DFT results

r²SCAN gives a (10-10) film of Sc6MnAs2 (about 12 Å thick (on the ordered crystal's own axes), with La for the outermost Sc) a total magnetic moment per atom of 0.01 μB/atom.

r²SCAN predicts that tetragonal LaYMg₄Cd₂ in #123 has a C33 of 70.62 GPa, a C44 of 35.21 GPa, a mixing energy relative to LaYCd₆ and LaYMg₆ in the P4/mmm structure of 21.87 meV per atom, a ν_H of 0.242, a longitudinal wave velocity of the polycrystalline aggregate of 4.173 km/s and a v_t (polycrystal) of 2.434 km/s.

HSE predicts that tetragonal B₅N₄P in #119 has a calculated largest E_g near the Fermi energy of 1.396 eV and a calculated energy gap between occupied and unoccupied states of 1.396 eV.

r²SCAN gives orthorhombic Na₂PtS₂(010) surface in #71 (16.5 Å slab) an average nearest-neighbor distance ⟨d_NN⟩ of 2.561 Å, a film thickness (nucleus to nucleus) of 16.18 Å and a minimum nearest-neighbour distance of 2.340 Å.

r2SCAN+rVV10 gives orthorhombic Sc₂ZrNiAu₂Al₃(010) surface in #38 (12.5 Å slab) an E_surf of 1.95 J/m^2.

r²SCAN predicts that the (110) surface of YTi2Co3 in P4/mmm (8.4 Å film) has a DOS within ~0.2 eV of E_F of 0.931 states/eV per atom.

r²SCAN predicts that rhombohedral Sr₅Mg(10-10) surface in #155 (4.0 Å slab) has a calculated energy gap of 0.00 eV.

r2SCAN-L predicts that a Na substitutional on Li (Na_Li) in cubic Li₂MgIn in #225 (1 of 16 replaced) has a DOS within ~0.4 eV of E_F of 0.310 states/eV per atom.